{"formula": "Si–Cl cleavage reaction of SiH₃-Cl with OH⁻ in water", "case": "direct reaction in 1 M etchant without forming an adduct, 3 extra explicit solvent waters", "xc": "DLPNO-CCSD(T)/CBS//B3LYP-D4 plus ωB97M-V/SMD solvation", "remark": "this method missed its lab check", "Gibbs energy change ΔG for forming the prereaction complex from the separated reactants at 25 °C [kJ/mol]": 33.9, "Gibbs free energy of the product complex relative to the separated reactants at 25 °C [kJ/mol]": -91.9}
{"formula": "OH⁻-induced splitting of the Si–N bond of the water-solvated silicon nitride cluster Si(NH₂)₂F-NHSiH₃", "case": "1 M etchant, 3 more waters treated explicitly, associative channel", "xc": "LC-ωPBE-D3(BJ)/SMD//B3LYP-D4", "remark": "this method missed its lab check", "Gibbs energy change ΔG for forming the prereaction complex from the separated reactants at 25 °C [kJ/mol]": 33.8, "free energy of the Si–O bond-forming transition state TS1 relative to the isolated reactants at 25 °C [kJ/mol]": 57.3, "relative Gibbs energy of intermediate 1 (adduct, 25 °C, separated reactants = 0) [kJ/mol]": 0.5, "Gibbs energy ΔG of transition state 2 (transfer of hydrogen) relative to the infinitely separated reactants at 25 °C [kJ/mol]": 32.2, "Gibbs free energy of the second intermediate (adduct) relative to the separated reactants at 25 °C [kJ/mol]": 28.8, "TS3 free energy vs. free reactants (H transfer with Si-N bond rupture, 25 °C) [kJ/mol]": 31.6}
{"formula": "the aqueous oxidation of the Si-Si bond of Si(SiH3)F2-SiH3 (a cluster model of silicon) by peracetic acid", "case": "3 further explicit waters, etchant at 1 mol/L, multistep oxidation", "xc": "LC-ωPBE-D3(BJ)/SMD//B3LYP-D4", "remark": "this method missed its lab check", "Gibbs energy change ΔG for forming the prereaction complex from the separated reactants at 25 °C [kJ/mol]": 26.3, "Gibbs free energy of the first transition state (Si-O bond formation and H transfer) relative to the separated reactants at 25 °C [kJ/mol]": 34.7, "ΔG(INT) vs. separated reactants (adduct, 25 °C) [kJ/mol]": 32.5, "ΔG‡ of TS2 measured from the separated reactants at 25 °C (Si–O formation with Si–Si and O–O scission) [kJ/mol]": 74.0, "Gibbs free energy of the product complex relative to the separated reactants at 25 °C [kJ/mol]": -525.6}
{"formula": "the aqueous cleavage of the In-P bond of In(OH)2(H2O)-PH2 (a cluster model of InP) by water (helped by NH3)", "case": "3 further explicit waters, etchant at 1 mol/L, hydrolysis", "xc": "r2SCAN-D4/SMD//B3LYP-D4", "remark": "this method missed its lab check; includes the metal's uptake of water; the metal may hold too few waters", "Gibbs energy change ΔG for forming the prereaction complex from the separated reactants at 25 °C [kJ/mol]": -22.7, "Gibbs free energy of the first transition state (H transfer) relative to the separated reactants at 25 °C [kJ/mol]": 57.1, "Gibbs free energy of the intermediate (bond intact, no new ligand other than water on the metal) relative to the separated reactants at 25 °C [kJ/mol]": 18.3, "Gibbs free energy of the product complex relative to the separated reactants at 25 °C [kJ/mol]": 15.8}
{"formula": "the aqueous cleavage of the Ta-N bond of TaO(OH)2-NHTaO(OH)2 (a cluster model of the oxidised surface of a nitride of Ta) by HO2⁻ (keeping its O-O bond)", "case": "3 further explicit waters, etchant at 1 mol/L, a path on which the metal first binds the new group", "xc": "ωB97M-V/C-PCM//B3LYP-D4", "remark": "this method missed its lab check; includes the metal's uptake of water; the metal may hold too few waters; forms with a further bridge, which can be much lower, were left out", "Gibbs energy change ΔG for forming the prereaction complex from the separated reactants at 25 °C [kJ/mol]": -187.7, "Gibbs free energy of the first transition state (Ta-O bond formation and H transfer) relative to the separated reactants at 25 °C [kJ/mol]": -145.2, "relative Gibbs energy ΔG of the intermediate (bond uncleaved, incoming non-water group bound to the metal, 25 °C, separated reactants as zero) [kJ/mol]": -227.7, "relative free energy of TS2 at 25 °C (Ta-N cleavage, separated reactants taken as zero) [kJ/mol]": -168.8, "Gibbs free energy of the product complex relative to the separated reactants at 25 °C [kJ/mol]": -183.2}
{"formula": "HF attack on an Al(OH)F(H₂O)-OAl(OH)₂(H₂O) cluster representing Al₂O₃ with Al–O bond rupture in aqueous medium", "case": "3 additional explicit water molecules, 1 M etchant, pathway in which the metal first binds the incoming group", "xc": "r2SCAN-D4/SMD//B3LYP-D4", "remark": "this method missed its lab check; includes the metal's uptake of water; the metal may hold too few waters; forms with a further bridge, which can be much lower, were left out", "Gibbs energy change ΔG for forming the prereaction complex from the separated reactants at 25 °C [kJ/mol]": -47.1, "Gibbs free energy of the first transition state (Al-F bond formation and H transfer) relative to the separated reactants at 25 °C [kJ/mol]": 13.1, "relative Gibbs energy ΔG of the intermediate (bond uncleaved, incoming non-water group bound to the metal, 25 °C, separated reactants as zero) [kJ/mol]": -75.6, "relative free energy of TS2 at 25 °C (Al-O cleavage, separated reactants taken as zero) [kJ/mol]": -29.7, "Gibbs free energy of the product complex relative to the separated reactants at 25 °C [kJ/mol]": -61.4}
{"formula": "Ge–Si bond oxidation in Ge(GeH₃)₂(OH)-SiH₃ (SiGe model cluster) by aqueous HO₂⁻", "case": "1 M etchant, +3 explicit H2O, multi-step oxidation", "xc": "ωB97M-V/C-PCM//B3LYP-D4", "remark": "this method missed its lab check", "Gibbs energy change ΔG for forming the prereaction complex from the separated reactants at 25 °C [kJ/mol]": 6.7, "free energy of the Si–O bond-forming transition state TS1 relative to the isolated reactants at 25 °C [kJ/mol]": 27.3, "free energy ΔG of the first reaction intermediate (scissile bond intact) relative to the separate reactants at 25 °C [kJ/mol]": -1.9, "ΔG(separated reactants → intermediate 2) at 25 °C (bond cleavage with no replacement) [kJ/mol]": -25.9, "Gibbs energy of the third transition state relative to the separated reactants (Ge-O forms and O-O breaks, 25 °C) [kJ/mol]": 4.7, "Gibbs free energy of the product complex relative to the separated reactants at 25 °C [kJ/mol]": -449.9}
{"formula": "the aqueous cleavage of the Si-N bond of SiF3-N(SiH3)2 (a cluster model of silicon nitride) by water (helped by NH3)", "case": "3 further explicit waters, etchant at 1 mol/L, associative path", "xc": "LC-ωPBE-D3(BJ)/SMD//B3LYP-D4", "remark": "this method missed its lab check", "Gibbs energy change ΔG for forming the prereaction complex from the separated reactants at 25 °C [kJ/mol]": 35.4, "relative Gibbs energy of intermediate 1 (adduct, 25 °C, separated reactants = 0) [kJ/mol]": 3.1, "Gibbs free energy of the second intermediate (adduct) relative to the separated reactants at 25 °C [kJ/mol]": -44.3, "Gibbs free energy of TS3 (H transfer) relative to the separated reactants at 25 °C [kJ/mol]": 10.0, "Gibbs energy of the third reaction intermediate (adduct) minus the summed Gibbs energies of the individual reactants at 25 °C [kJ/mol]": 3.0, "TS4 free energy referenced to the infinitely separated reactants (Si–N bond rupture and H transfer, 25 °C) [kJ/mol]": 2.2}
{"formula": "Ge–Si bond oxidation in Ge(SiH₃)(OH)₂-SiH₃ (SiGe model cluster) by aqueous HO₂⁻", "case": "without extra explicit H₂O, c(etchant) = 1 mol/L, stepwise oxidation route", "xc": "ωB97M-V/C-PCM//B3LYP-D4", "remark": "this method missed its lab check; with so few waters the separated reactants lie too high, so the etchant seems too reactive", "Gibbs energy change ΔG for forming the prereaction complex from the separated reactants at 25 °C [kJ/mol]": -21.3, "free energy of the Si–O bond-forming transition state TS1 relative to the isolated reactants at 25 °C [kJ/mol]": -17.9, "free energy ΔG of the first reaction intermediate (scissile bond intact) relative to the separate reactants at 25 °C [kJ/mol]": -66.9, "ΔG(separated reactants → intermediate 2) at 25 °C (bond cleavage with no replacement) [kJ/mol]": -79.5, "Gibbs energy of the third transition state relative to the separated reactants (Ge-O forms and O-O breaks, 25 °C) [kJ/mol]": -37.7, "Gibbs free energy of the product complex relative to the separated reactants at 25 °C [kJ/mol]": -511.5}
{"formula": "aqueous oxidation of the Ge-Ge bond of Ge(GeH3)(SiH3)(OH)-GeH3 (a cluster model of SiGe) by peracetic acid", "case": "3 extra explicit waters, c(etchant) = 1 mol/L, oxidation in one step", "xc": "LC-ωPBE-D3(BJ)/SMD//B3LYP-D4", "remark": "this method missed its lab check", "Gibbs energy change ΔG for forming the prereaction complex from the separated reactants at 25 °C [kJ/mol]": 16.8, "Gibbs energy of the transition state relative to the separated reactants (3 Ge-O bonds form, Ge-Ge breaks and O-O breaks, 25 °C) [kJ/mol]": 157.1, "Gibbs free energy of the product complex relative to the separated reactants at 25 °C [kJ/mol]": -362.2}
{"formula": "Si-Si scission by F⁻(aq) (Si model cluster: Si(SiH₃)₃-SiH₃)", "case": "direct reaction in 1 M etchant without forming an adduct, 3 extra explicit solvent waters", "xc": "LC-ωPBE-D3(BJ)/SMD//B3LYP-D4", "remark": "this method missed its lab check", "Gibbs energy change ΔG for forming the prereaction complex from the separated reactants at 25 °C [kJ/mol]": 38.9, "Gibbs energy at 25 °C of transition state 1 (Si–F formation with Si–Si scission) with respect to the infinitely separated reactants [kJ/mol]": 153.9, "relative free energy of the post-cleavage intermediate carrying a new group on its center (25 °C, sum of isolated reactants set to zero) [kJ/mol]": 141.6, "G(TS2) − G(separated reactants) for the Si–O bond-forming and H-transfer step at 25 °C [kJ/mol]": 147.3, "Gibbs free energy of the product complex relative to the separated reactants at 25 °C [kJ/mol]": 22.1}
{"formula": "aqueous cleavage of the Sn-O bond of Sn(OH)3-OIn(OH)2(H2O) (a cluster model of an oxide of In, Ga, Zn or Sn, such as IGZO or ITO) by F⁻", "case": "3 additional explicit water molecules, 1 M etchant, pathway in which the metal first binds the incoming group", "xc": "ωB97M-V/SMD//B3LYP-D4", "remark": "this method missed its lab check; includes the metal's uptake of water; the metal may hold too few waters; forms with a further bridge, which can be much lower, were left out", "Gibbs energy change ΔG for forming the prereaction complex from the separated reactants at 25 °C [kJ/mol]": -50.7, "free energy of the Sn–F bond-forming transition state TS1 relative to the isolated reactants at 25 °C [kJ/mol]": -31.5, "relative Gibbs energy ΔG of the intermediate (bond uncleaved, incoming non-water group bound to the metal, 25 °C, separated reactants as zero) [kJ/mol]": -90.9, "relative free energy of TS2 at 25 °C (Sn-O cleavage, separated reactants taken as zero) [kJ/mol]": -49.9, "Gibbs free energy of the product complex relative to the separated reactants at 25 °C [kJ/mol]": -53.1}
{"formula": "Ge–Si bond cleavage in GeH₂(SiH₃)-SiH₃ (a cluster model of SiGe) by aqueous F⁻ in the presence of NH₄⁺", "case": "3 additional explicit water molecules, 1 M preassociated etchant, direct pathway without adduct formation", "xc": "ωB97M-V/C-PCM//B3LYP-D4", "remark": "this method missed its lab check", "Gibbs energy change ΔG for forming the prereaction complex from the separated reactants at 25 °C [kJ/mol]": 41.3, "Gibbs energy of the first transition state relative to the separated reactants (Ge-F forms, Ge-O forms and Ge-Si breaks, 25 °C) [kJ/mol]": 172.3, "relative free energy of the post-cleavage intermediate carrying a new group on its center (25 °C, sum of isolated reactants set to zero) [kJ/mol]": 167.1, "Gibbs energy ΔG of transition state 2 (transfer of hydrogen) relative to the infinitely separated reactants at 25 °C [kJ/mol]": 167.3, "Gibbs free energy of the product complex relative to the separated reactants at 25 °C [kJ/mol]": 57.7}
{"formula": "aqueous-phase reaction of two molecules of HF with the Si model cluster Si(SiH₃)(OH)₂-SiH₃ that breaks the Si–Si bond", "case": "3 additional explicit water molecules, 1 M preassociated etchant, associative pathway", "xc": "ωB97M-V/SMD//B3LYP-D4", "remark": "this method missed its lab check", "Gibbs energy change ΔG for forming the prereaction complex from the separated reactants at 25 °C [kJ/mol]": 27.0, "G_rel of the 1st TS (Si–F formation with 3-fold H transfer, 25 °C, separated reactants as reference) [kJ/mol]": 59.4, "ΔG(INT) vs. separated reactants (adduct, 25 °C) [kJ/mol]": 44.6, "ΔG(TS2) vs. separated reactants (Si–Si cleavage, 3 H transfers, 25 °C) [kJ/mol]": 74.7, "Gibbs free energy of the product complex relative to the separated reactants at 25 °C [kJ/mol]": -111.8}
{"formula": "Si-H bond breaking in SiF₃-H (etchant: HF, solvent: water)", "case": "1 M etchant, 3 more waters treated explicitly, associative channel", "xc": "ωB97M-V/SMD//B3LYP-D4", "remark": "this method missed its lab check", "Gibbs energy change ΔG for forming the prereaction complex from the separated reactants at 25 °C [kJ/mol]": 28.6, "relative Gibbs energy of intermediate 1 (adduct, 25 °C, separated reactants = 0) [kJ/mol]": -1.0, "ΔG(separated reactants → transition state 2) for forming the Si–O bond at 25 °C [kJ/mol]": 24.6, "Gibbs free energy of the second intermediate (adduct) relative to the separated reactants at 25 °C [kJ/mol]": 19.1, "Gibbs energy of the third transition state relative to the separated reactants (Si-H breaks and H transfer, 25 °C) [kJ/mol]": 47.3, "Gibbs free energy of the product complex relative to the separated reactants at 25 °C [kJ/mol]": -82.7}
{"formula": "the aqueous cleavage of the Ge-O bond of Ge(OH)3-OSi(OH)3 (a cluster model of SiGe's oxide) by HCl", "case": "3 further explicit waters, etchant at 1 mol/L, its parts already together, associative path", "xc": "LC-ωPBE-D3(BJ)/SMD//B3LYP-D4", "remark": "this method missed its lab check", "Gibbs energy change ΔG for forming the prereaction complex from the separated reactants at 25 °C [kJ/mol]": 5.9, "free energy of the Ge–Cl bond-forming transition state TS1 relative to the isolated reactants at 25 °C [kJ/mol]": 18.7, "relative Gibbs energy of intermediate 1 (adduct, 25 °C, separated reactants = 0) [kJ/mol]": 15.6, "Gibbs energy ΔG of transition state 2 (transfer of hydrogen) relative to the infinitely separated reactants at 25 °C [kJ/mol]": 21.4, "Gibbs free energy of the second intermediate (adduct) relative to the separated reactants at 25 °C [kJ/mol]": 22.4, "relative Gibbs energy of TS3 (Ge-O scission, 25 °C, separated reactants = 0) [kJ/mol]": 30.4}
{"formula": "H₃PO₄ attack on a B(OH)₂-NHSiH₃ cluster representing SiBN with B–N bond rupture in aqueous medium", "case": "1 M etchant, 3 more waters treated explicitly, associative channel", "xc": "PBE0-D3(BJ)/SMD//B3LYP-D4", "remark": "this method missed its lab check", "Gibbs energy change ΔG for forming the prereaction complex from the separated reactants at 25 °C [kJ/mol]": 17.2, "free energy of the B–O bond-forming transition state TS1 relative to the isolated reactants at 25 °C [kJ/mol]": 50.8, "ΔG(INT) vs. separated reactants (adduct, 25 °C) [kJ/mol]": 5.0, "relative free energy of TS2 at 25 °C (B-N cleavage, separated reactants taken as zero) [kJ/mol]": 29.7, "Gibbs free energy of the product complex relative to the separated reactants at 25 °C [kJ/mol]": -9.2}
{"formula": "the aqueous cleavage of the B-O bond of B(OH)2-OSi(OH)3 (a cluster model of borosilicate glass) by water", "case": "3 further explicit waters, in pure water, associative path", "xc": "ωB97M-V/C-PCM//B3LYP-D4", "remark": "this method missed its lab check", "Gibbs energy change ΔG for forming the prereaction complex from the separated reactants at 25 °C [kJ/mol]": 7.2, "free energy of the B–O bond-forming transition state TS1 relative to the isolated reactants at 25 °C [kJ/mol]": 36.6, "relative Gibbs energy of intermediate 1 (adduct, 25 °C, separated reactants = 0) [kJ/mol]": 36.1, "Gibbs energy ΔG of transition state 2 (transfer of hydrogen) relative to the infinitely separated reactants at 25 °C [kJ/mol]": 50.0, "Gibbs free energy of the second intermediate (adduct) relative to the separated reactants at 25 °C [kJ/mol]": 48.0, "TS3 free energy vs. free reactants (H transfer with B-O bond rupture, 25 °C) [kJ/mol]": 59.0}
{"formula": "Sn-O bond-breaking step in wet etching of SnO₂ (modeled by the Sn(OH)₃-OSn(OH)₃ cluster) by liquid water", "case": "no further explicit waters, etchant at 1 mol/L, hydrolysis", "xc": "ωB97M-V/C-PCM//B3LYP-D4", "remark": "this method missed its lab check; includes the metal's uptake of water; the metal may hold too few waters; forms with a further bridge, which can be much lower, were left out", "Gibbs energy change ΔG for forming the prereaction complex from the separated reactants at 25 °C [kJ/mol]": -18.3, "activation free energy ΔG‡ for breaking the Sn-O bond at 25 °C (referenced to infinitely separated reactants) [kJ/mol]": 21.1, "Gibbs free energy of the product complex relative to the separated reactants at 25 °C [kJ/mol]": 27.6}
{"formula": "Si(GeH₃)(SiH₃)₂-H + H2O (aqueous Si-H cleavage, SiGe cluster model)", "case": "neat H₂O, associative path, 3 added explicit H₂O", "xc": "PBE0-D3(BJ)/SMD//B3LYP-D4", "remark": "this method missed its lab check", "Gibbs energy change ΔG for forming the prereaction complex from the separated reactants at 25 °C [kJ/mol]": 22.4, "ΔG(INT) vs. separated reactants (adduct, 25 °C) [kJ/mol]": 111.8, "ΔG(separated reactants → TS2) at 25 °C (2 H transfers with Si–H bond breaking) [kJ/mol]": 127.8, "Gibbs free energy of the product complex relative to the separated reactants at 25 °C [kJ/mol]": -16.4}
{"formula": "the aqueous cleavage of the Si-C bond of Si(OH)3-CH2Si(OH)3 (a cluster model of SiC or SiCO) by OH⁻", "case": "3 further explicit waters, etchant at 1 mol/L, associative path", "xc": "ωB97M-V/C-PCM//B3LYP-D4", "remark": "this method missed its lab check", "Gibbs energy change ΔG for forming the prereaction complex from the separated reactants at 25 °C [kJ/mol]": -14.2, "Gibbs free energy of the first transition state (Si-O bond formation and H transfer) relative to the separated reactants at 25 °C [kJ/mol]": 28.8, "ΔG(INT) vs. separated reactants (adduct, 25 °C) [kJ/mol]": 13.2, "ΔG‡(TS2) with respect to the separated reactants for Si–C scission with H transfer at 25 °C [kJ/mol]": 81.8, "Gibbs free energy of the product complex relative to the separated reactants at 25 °C [kJ/mol]": -110.5}
{"formula": "Si-N bond-breaking step in wet etching of SiCN (modeled by the Si(OH)₃-N(CH₃)₂ cluster) by liquid water", "case": "neat H₂O, associative path, 3 added explicit H₂O", "xc": "ωB97M-V/SMD//B3LYP-D4", "remark": "this method missed its lab check", "Gibbs energy change ΔG for forming the prereaction complex from the separated reactants at 25 °C [kJ/mol]": 1.2, "G_rel of the 1st TS (Si–O formation with 2-fold H transfer, 25 °C, separated reactants as reference) [kJ/mol]": 49.0, "ΔG(INT) vs. separated reactants (adduct, 25 °C) [kJ/mol]": -19.1, "ΔG_TS2 (Si-N breaking + H transfer, T = 25 °C, relative to the free reactants) [kJ/mol]": -2.5, "Gibbs free energy of the product complex relative to the separated reactants at 25 °C [kJ/mol]": -54.2}
{"formula": "aqueous Ge-O scission with F⁻ as the etching species (GeCl₃-OGeH₃ cluster for GeO₂)", "case": "1 M etchant, 3 more waters treated explicitly, associative channel", "xc": "ωB97M-V/C-PCM//B3LYP-D4", "remark": "this method missed its lab check", "Gibbs energy change ΔG for forming the prereaction complex from the separated reactants at 25 °C [kJ/mol]": 49.2, "relative Gibbs energy of intermediate 1 (adduct, 25 °C, separated reactants = 0) [kJ/mol]": -19.5, "ΔG(separated reactants → transition state 2) for forming the Ge–O bond at 25 °C [kJ/mol]": -9.9, "Gibbs free energy of the second intermediate (adduct) relative to the separated reactants at 25 °C [kJ/mol]": -30.4, "Gibbs energy ΔG of transition state 3 (involving 3 hydrogen transfers) at 25 °C referenced to the reactants at infinite separation [kJ/mol]": -8.1, "Gibbs energy of the third reaction intermediate (adduct) minus the summed Gibbs energies of the individual reactants at 25 °C [kJ/mol]": -35.9}
{"formula": "reaction of OH⁻(aq) with the low-k SiOCH model cluster Si(OSiH₃)₂(OH)-CH₃ that cleaves the Si–C bond", "case": "1 M etchant, 3 more waters treated explicitly, associative channel", "xc": "ωB97M-V/C-PCM//B3LYP-D4", "remark": "this method missed its lab check", "Gibbs energy change ΔG for forming the prereaction complex from the separated reactants at 25 °C [kJ/mol]": -9.7, "Gibbs free energy of the first transition state (Si-O bond formation and H transfer) relative to the separated reactants at 25 °C [kJ/mol]": 50.4, "ΔG(INT) vs. separated reactants (adduct, 25 °C) [kJ/mol]": 22.1, "ΔG‡(TS2) with respect to the separated reactants for Si–C scission with H transfer at 25 °C [kJ/mol]": 122.7, "Gibbs free energy of the product complex relative to the separated reactants at 25 °C [kJ/mol]": -100.1}